{"compound": "Cs3AuPb4", "space_group": "P-4m2", "method": "r2SCAN+rVV10", "ΔE_f [eV per atom]": -0.34}
{"compound": "SrLa₂Se₄", "space_group": "I4̄2d", "method": "r2SCAN+rVV10", "theoretical band gap [eV]": 2.25}
{"compound": "Na2Ca2ThO5", "space_group": "C2/m", "method": "HSE06 hybrid DFT", "theoretical band gap [eV]": 5.49}
{"compound": "AsS3", "space_group": "C2", "method": "HSE06 hybrid DFT", "theoretical band gap [eV]": 2.91}
{"compound": "Ca₂YTaO₆", "space_group": "R3̄", "method": "HSE06 hybrid DFT", "theoretical minimum vertical gap between the valence and conduction bands [eV]": 5.66, "volumetric mass density [g/cm^3]": 5.53, "decomposition energy ΔE_d (compound minus competing phases) [meV per atom]": 29}
{"compound": "NdCuSe₂", "space_group": "P2₁/c", "method": "DFT (PBE)", "remark": "4f moments left out", "magnetization M [μB per atom]": 0.00}
{"compound": "GaB₄O₆N", "space_group": "P6₃mc", "method": "r2SCAN meta-GGA", "volumetric mass density [g/cm^3]": 3.95, "decomposition energy ΔE_d (compound minus competing phases) [meV per atom]": -23, "cohesive energy E_c [eV per atom]": 6.41}
{"compound": "Cs2CrSe2", "space_group": "Immm", "method": "HSE06 hybrid DFT", "theoretical band gap [eV]": 2.75}